Computed values

## amorphous 1:2:1 indium-gallium-zinc oxide, Ga atom (bonded to 4 O; 3.93 Å from the defect) at an O vacancy (charge +2; the missing O was bonded to 3 In; nearest metals In at 2.3 Å, In at 2.5 Å, In at 2.7 Å, Ga at 3.3 Å and Ga at 3.9 Å)
LAK on r²SCAN geometries results
remark: such values missed their lab check; a learned potential made the glass; the sign means little, as η is near 1
⁷¹Ga quadrupolar coupling constant C_Q: 14.8 MHz

## InGaZnO4 in a low-density amorphous state at 5.24 g/cm³, Ga atom (bonded to 4 O; 2.54 Å from the defect) at interstitial H (charge -1; as a hydroxyl; nearest metals Zn at 2.5 Å, Ga at 2.5 Å, In at 2.6 Å, In at 2.7 Å and Zn at 3.0 Å)
r2SCAN results
remark: such values missed their lab check; a learned potential made the glass; metals trap two of the electrons, and in HSE06 such forms are almost never as stable as charge +1; includes a lasting rearrangement of the glass
⁷¹Ga quadrupolar coupling constant C_Q: -22.0 MHz
asymmetry parameter of the nuclear quadrupole interaction: 0.50

## non-crystalline In-Ga oxide of metal composition In:Ga = 3:1, Ga atom (neighbours O at 1.84, 1.95, 1.96 and 1.98 Å; H at 1.76 Å; nearest metal In at 2.95 Å; 1.76 Å from the defect) at an O vacancy holding one H (charge +1; as H on metal; the missing O was bonded to 1 In and 2 Ga; nearest metals Ga at 2.1 Å, In at 2.3 Å, Ga at 2.7 Å, Ga at 3.3 Å and In at 3.5 Å)
HSE06 on r²SCAN geometries results
remark: such values missed their lab check; a learned potential made the glass
⁷¹Ga quadrupolar coupling constant C_Q: 11.8 MHz
asymmetry parameter of the nuclear quadrupole interaction: 0.35

## amorphous In-Ga-Zn oxide (In:Ga:Zn = 1:1:2), Ga atom (bonded to 4 O; 3.60 Å from the defect) at interstitial H (charge +1; as a hydroxyl; nearest metals Ga at 2.3 Å, Zn at 2.4 Å, Ga at 2.7 Å, Zn at 2.9 Å and Ga at 3.6 Å)
LAK on r²SCAN geometries results
remark: such values missed their lab check; a learned potential made the glass
⁷¹Ga quadrupolar coupling constant C_Q: -16.2 MHz

## amorphous 2:1:2 indium-gallium-zinc oxide, Ga atom (with a share of the trapped electrons; neighbours O at 1.85, 1.90 and 1.94 Å; nearest metal Ga at 2.54 Å; 1.61 Å from the defect) at an O vacancy (charge 0; the missing O was bonded to 1 In and 2 Ga; nearest metals Ga at 1.6 Å, Ga at 1.6 Å, In at 2.7 Å, Ga at 3.2 Å and Zn at 3.3 Å)
LAK on r²SCAN geometries results
remark: such values missed their lab check; a learned potential made the glass
⁷¹Ga quadrupolar coupling constant C_Q: -21.7 MHz
asymmetry parameter of the nuclear quadrupole interaction: 0.61

## amorphous 2:2:1 indium-gallium-zinc oxide, Ga atom (bonded to 4 O at 1.82 to 1.88 Å), defect-free, quenched sample 7
HSE06 on r²SCAN geometries results
remark: such values missed their lab check; a learned potential made the glass
⁷¹Ga quadrupolar coupling constant C_Q: 16.9 MHz

## amorphous In-Ga oxide (In:Ga = 1:1), Ga atom (bonded to 5 O; 2.42 Å from the defect) at interstitial H (charge +1; as a hydroxyl; nearest metals Ga at 2.4 Å, In at 2.6 Å, In at 2.6 Å, In at 2.9 Å and In at 3.2 Å)
LAK on r²SCAN geometries results
remark: such values missed their lab check; a learned potential made the glass
⁷¹Ga quadrupolar coupling constant C_Q: -26.5 MHz

## non-crystalline Ga-Zn oxide of metal composition Ga:Zn = 5:1, Ga atom (bonded to 4 O; 2.90 Å from the defect) at interstitial H (charge -1; as H on metal; nearest metals Ga at 1.7 Å, Ga at 2.0 Å, Ga at 2.2 Å, Ga at 2.7 Å and Ga at 2.9 Å)
HSE06 on r²SCAN geometries results
remark: such values missed their lab check; a learned potential made the glass; usually not the lowest form at this charge
⁷¹Ga quadrupolar coupling constant C_Q: -19.0 MHz

## amorphous 3:1:1 indium-gallium-zinc oxide, Ga atom (neighbours O at 1.88, 1.96, 1.96 and 2.01 Å; H at 1.66 Å; nearest metal In at 2.95 Å; 1.66 Å from the defect) at an O vacancy holding one H (charge -1; as H on metal; the missing O was bonded to 3 In and 1 Ga; nearest metals Ga at 1.4 Å, In at 2.0 Å, In at 2.5 Å, In at 3.6 Å and Ga at 3.9 Å)
r2SCAN results
remark: such values missed their lab check; a learned potential made the glass; metals trap two of the electrons, and in HSE06 such forms are almost never as stable as charge +1
⁷¹Ga quadrupolar coupling constant C_Q: 14.2 MHz
asymmetry parameter of the nuclear quadrupole interaction: 0.30

## non-crystalline In-Ga oxide of metal composition In:Ga = 1:2, Ga atom (bonded to 4 O; to 5 O without the defect; 2.16 Å from the defect) at an O vacancy holding one H (charge +1; as H on metal; the missing O was bonded to 4 Ga; nearest metals Ga at 1.8 Å, Ga at 2.0 Å, Ga at 2.2 Å, Ga at 2.2 Å and Ga at 3.3 Å)
HSE06 on r²SCAN geometries results
remark: such values missed their lab check; a learned potential made the glass
⁷¹Ga quadrupolar coupling constant C_Q: 18.6 MHz

## amorphous Ga2O3, Ga atom (bonded to 5 O; 3.68 Å from the defect) at an O vacancy (charge 0; the missing O was bonded to 4 Ga; nearest metals Ga at 1.4 Å, Ga at 2.0 Å, Ga at 2.1 Å, Ga at 2.2 Å and Ga at 3.4 Å)
r2SCAN results
remark: such values missed their lab check; a learned potential made the glass
⁷¹Ga quadrupolar coupling constant C_Q: -13.0 MHz
asymmetry parameter of the nuclear quadrupole interaction: 0.77

## amorphous 1:1:4 indium-gallium-zinc oxide, Ga atom (bonded to 4 O; 3.38 Å from the defect) at an O vacancy (charge 0; the missing O was bonded to 1 Ga and 2 Zn; nearest metals Ga at 1.5 Å, Zn at 1.7 Å, Zn at 1.7 Å, Zn at 3.4 Å and Zn at 3.4 Å)
LAK on r²SCAN geometries results
remark: such values missed their lab check; a learned potential made the glass; the sign means little, as η is near 1
⁷¹Ga quadrupolar coupling constant C_Q: -8.3 MHz